Task: estimate the r2SCAN meta-GGA result for GaTa2Te2 in C2/m.
Answer: bulk modulus K 30 GPa

Task: estimate the BEEF-vdW result for TiCoGa4Al in P4/mmm.
Answer: formation energy -0.3 eV/atom

Task: estimate the r2SCAN+rVV10 result for Ag2BeSnO4 in I-4.
Answer: formation energy -1.4 eV/atom

Task: estimate the r2SCAN meta-GGA result for SrCa3Cu4N4 in P-4m2.
Answer: shear modulus of elasticity 51 GPa and Young's modulus E 130 GPa

Q: What does r2SCAN+U give for MgNiIr5CdB2 in Cmmm?
A: The maximum local moment m_max is 1.17 μ_B, the magnetic polarization J is 0.00 T, the abs((N_↑ − N_↓)/(N_↑ + N_↓)) at EF is 0.00 % and the E(lowest non-FM order) − E(FM) is -24 meV per magnetic atom.

Task: estimate the HSE06+D3 result for InNHF in P21.
Answer: calculated energy gap 2.5 eV

Q: What does r2SCAN meta-GGA give for the (11-1) surface of LiPrO2 in P21/c?
A: The γ_surf is 0.9 J/m².

Task: estimate the RPBE result for Li2Pt2In in R-3m (remark: +1.18 eV on another face).
Answer: RPBE ΔΔE_ads (O − CO) 1.79 eV

Task: estimate the r2SCAN meta-GGA result for the (10-10) surface of Nd(OH)3 in P63/m (remark: 4f levels left out).
Answer: ionization energy 5.9 eV

Q: What does r2SCAN meta-GGA give for Ba4O(O2)3(100) surface in C2/m?
A: The γ_surf is 0.5 J/m².

Q: What does HSE06 hybrid DFT give for Sr6Ce2O9 in Cmcm?
A: The calculated energy gap is 2.3 eV.

Task: estimate the DD-RSH-CAM result for BeAl2O4 in P-3m1.
Answer: calculated DD-RSH-CAM minimum direct gap minus fundamental gap 0.00 eV